Calculated properties

| Crystal | Symmetry | Case | Theory | Average volume per atom [Å3/atom] |
|---|---|---|---|---|
| intermetallic ScHf2Cr9 | R-3m, rhombohedral | - | MACE-MPA-0 (machine-learned potential) | 14.4 |
| ruthenium silver phosphide (RuAgP) | F-43m, cubic | - | PET-OMat-S (machine-learned potential) | 15.7 |
| intermetallic AgCo3Al4 | P4/mmm, tetragonal | - | vdW-DF3-opt1 | 12.5 |
| In3Al3P5Sb | P3m1, trigonal | +1.5% biaxial strain in the (10-10) plane | r2SCAN | 24.8 |